First-principles data

Task: estimate the PBEsol result for ScSiSe (P4/nmm).
Answer: calculated density 4.67 g/cc, decomposition energy ΔEd (compound minus competing phases) 73 meV/atom and total density of states (TDOS) at EF 0.41 per eV per atom

Task: estimate the r²SCAN result for Ti3N2S2 (R-3m).
Answer: calculated density 4.20 g/cc, decomposition energy ΔEd (compound minus competing phases) 122 meV/atom, cohesive energy 5.84 eV atom⁻¹ and total density of states (TDOS) at EF 0.38 per eV per atom

Q: What does r²SCAN give for MgAuGa (P4/nmm)?
A: The calculated density is 8.76 g/cc, the decomposition energy ΔEd (compound minus competing phases) is 91 meV/atom, the cohesive energy is 3.00 eV atom⁻¹ and the total density of states (TDOS) at EF is 0.40 per eV per atom.

Task: estimate the r²SCAN result for NaBa4Ge2ON5 (P-1).
Answer: calculated density 5.45 g/cc, decomposition energy ΔEd (compound minus competing phases) 23 meV/atom and cohesive energy 4.31 eV atom⁻¹